We ran detailed balance with unit sticking on rev-vdW-DF2 on Ru(10-11) with adsorbed CH₃NCO (remark: this method missed its lab check on binding energies) and found that its log10 of the desorption rate constant in s⁻¹ (200 °C) is -5.0, its log10 of the desorption rate constant in s⁻¹ (300 °C) is -1.0 and its log10 of the desorption rate constant in s⁻¹ (400 °C) is 1.8.
When CH3CHCH2 adsorbed on Al/Co-terminated CoAl(110) is calculated with detailed balance with unit sticking on optB88-vdW//rev-vdW-DF2 (remark: the same calculation in rev-vdW-DF2 missed its lab check on binding energies), the log10 of the desorption rate constant in s⁻¹ (200 °C) is 4.8, the log10 of the desorption rate constant in s⁻¹ (300 °C) is 7.0 and the log10 of the desorption rate constant in s⁻¹ (400 °C) is 8.6.
We ran detailed balance with unit sticking on r²SCAN+rVV10//rev-vdW-DF2 on SiH3I adsorbed on Ni/Si-terminated NiSi(111) (remark: the same calculation in rev-vdW-DF2 missed its lab check on binding energies) and found that its log10 of the desorption rate constant in s⁻¹ (200 °C) is 9.8, its log10 of the desorption rate constant in s⁻¹ (300 °C) is 10.7 and its log10 of the desorption rate constant in s⁻¹ (400 °C) is 11.3.
We ran detailed balance with unit sticking on optB88-vdW//rev-vdW-DF2 on SiH₃OC(CF₃)(CHC(CF₃)(O)) on Cu(111) (remark: the same calculation in rev-vdW-DF2 missed its lab check on binding energies) and found that its log10 of the desorption rate constant in s⁻¹ (200 °C) is 8.7, its log10 of the desorption rate constant in s⁻¹ (300 °C) is 10.5 and its log10 of the desorption rate constant in s⁻¹ (400 °C) is 11.6.
When SiCl3I adsorbed on Si-terminated C54-TiSi2(111) is calculated with detailed balance with unit sticking on rev-vdW-DF2 (remark: this method missed its lab check on binding energies), the log10 of the desorption rate constant in s⁻¹ (200 °C) is 12.4, the log10 of the desorption rate constant in s⁻¹ (300 °C) is 13.1 and the log10 of the desorption rate constant in s⁻¹ (400 °C) is 13.5.
We ran detailed balance with unit sticking on rev-vdW-DF2 on adsorbed MoOI₃ on silicon-terminated MoSi₂(10-11) (hexagonal polymorph) (remark: this method missed its lab check on binding energies; the surface itself rearranges) and found that its log10 of the desorption rate constant in s⁻¹ (200 °C) is -19.3, its log10 of the desorption rate constant in s⁻¹ (300 °C) is -12.6 and its log10 of the desorption rate constant in s⁻¹ (400 °C) is -7.9.
We ran detailed balance with unit sticking on r²SCAN+rVV10//rev-vdW-DF2 on single-atom Br adsorbate on the mixed Hf+N termination of HfN(100) (remark: the same calculation in rev-vdW-DF2 missed its lab check on binding energies; the program warned about an electronic state) and found that its log10 of the desorption rate constant in s⁻¹ (200 °C) is -34.9, its log10 of the desorption rate constant in s⁻¹ (300 °C) is -26.4 and its log10 of the desorption rate constant in s⁻¹ (400 °C) is -20.4.
We ran detailed balance with unit sticking on RPBE//rev-vdW-DF2 on cyclo-CH₂CH₂CH₂CHCH_ads at the Si/Ti-terminated Ti₅Si₃(0001) surface (remark: the same calculation in rev-vdW-DF2 missed its lab check on binding energies; its magnetic state may differ from rev-vdW-DF2's; the program warned about an electronic state) and found that its log10 of the desorption rate constant in s⁻¹ (200 °C) is 10.7, its log10 of the desorption rate constant in s⁻¹ (300 °C) is 12.0 and its log10 of the desorption rate constant in s⁻¹ (400 °C) is 12.8.
We ran detailed balance with unit sticking on r²SCAN+rVV10//rev-vdW-DF2 on adsorbed SiBr₃N(CH₃)₂ on Si-terminated Mo₅Si₃(110) (remark: the same calculation in rev-vdW-DF2 missed its lab check on binding energies) and found that its log10 of the desorption rate constant in s⁻¹ (200 °C) is 11.3, its log10 of the desorption rate constant in s⁻¹ (300 °C) is 12.4 and its log10 of the desorption rate constant in s⁻¹ (400 °C) is 13.2.
When HN(CH₃)₂ on the Al/Sc-terminated (111) surface of Al₃Sc is calculated with detailed balance with unit sticking on rev-vdW-DF2 (remark: this method missed its lab check on binding energies), the log10 of the desorption rate constant in s⁻¹ (200 °C) is 5.3, the log10 of the desorption rate constant in s⁻¹ (300 °C) is 7.2 and the log10 of the desorption rate constant in s⁻¹ (400 °C) is 8.5.
We ran detailed balance with unit sticking on rev-vdW-DF2 on Mo(110) with adsorbed Mo(C₆H₆)(CO)₃ (remark: this method missed its lab check on binding energies) and found that its log10 of the desorption rate constant in s⁻¹ (200 °C) is -36.5, its log10 of the desorption rate constant in s⁻¹ (300 °C) is -26.6 and its log10 of the desorption rate constant in s⁻¹ (400 °C) is -19.6.
We ran detailed balance with unit sticking on RPBE//rev-vdW-DF2 on Al(N(CH3)2)Cl2 adsorbed on Al-terminated γ-TiAl(110) (remark: the same calculation in rev-vdW-DF2 missed its lab check on binding energies) and found that its log10 of the desorption rate constant in s⁻¹ (200 °C) is 4.8, its log10 of the desorption rate constant in s⁻¹ (300 °C) is 7.1 and its log10 of the desorption rate constant in s⁻¹ (400 °C) is 8.7.